harmonic transition-state theory on optB88-vdW//rev-vdW-DF2 predicts that the conversion of SiN(CH3)2* + H* to HN(CH3)2* + Si* over δ-Ni2Si(100) with Ni termination (b the shortest axis, c the longest) (remark: the same calculation in rev-vdW-DF2 missed its lab check on barriers; the surface itself rearranges) has a log10 of the backward rate constant in s⁻¹ (300 °C, per site at unit coverages) of -2.4.